Simulation summary

[DFT-r2SCAN] C dangling bond (backed by three C, a C on a Si site of the top layer) with N in place of the C near the interface of SiO2 on the polar faces of 4H-SiC (model 4), 1.1 Å inside 4H-SiC from interface 1, SiO2/4H-SiC on the (0001) Si face (remark: one site in one model; one charge is only metastable; the same calculation in HSE06 missed its lab check): E(0/-1) − EV in terms of the 4H-SiC valence band edge = 2.71 eV, E(-1/-2) − EV in terms of the 4H-SiC valence band edge = 3.03 eV